Simulation summary

| Formula | Space group | System | Functional | Remark | Result |
|---|---|---|---|---|---|
| LuWN3 | #11 | - | MS0 | - | mh* (harmonic average over directions) 0.724 m_0 |
| 3R beta-CuCNS | - | - | PET-OMat-S+D3(BJ) (machine-learned potential) | - | formation energy per atom 0.1 eV per atom |
| Ti3Ir2Ge3 | P-62m | - | LDA+SOC | - | density of electronic states g(E) within roughly 0.2 eV on either side of the Fermi level 0.749 states/eV per atom |
| In4PSb3 | Amm2 | - | DFT-r2SCAN | without LO-TO splitting | highest-frequency Γ mode without LO–TO splitting 278 cm^-1 |
| Ag2NiCu | #123 | - | DFT-PBEsol | - | density of electronic states g(E) within roughly 0.2 eV on either side of the Fermi level 0.563 states/eV per atom; average Fermi velocity 5.196 10⁵ m/s; polycrystalline shear modulus in the Voigt-Reuss-Hill approximation 44.97 GPa; Hill Young's modulus EH 122.7 GPa; elastic stiffness c11 207.7 GPa; elastic stiffness c12 103.1 GPa |
| Rb2LiTeH | #123 | - | DFT (LDA) | - | computed band-gap energy 0.6 eV |
| AlLa2 | #123 | - | AM05 | - | formation energy per atom -0.2 eV per atom |
| Ag3PdNi | #10 | at 16 GPa | DFT-HSE06 | doubtful | spin polarization ratio near the Fermi energy -8.30 %; maximum local spin moment 1.004 μB |